Q: What does r2SCAN with HSE06 band edges give for a dysprosium-for-germanium substitution in Ge(SO3)2 [P21/c, no. 14] (at the defect's most favorable μ limit) (remark: further charges may be stable)?
A: The formation energy (EF = Eg/2) is 2.99 eV.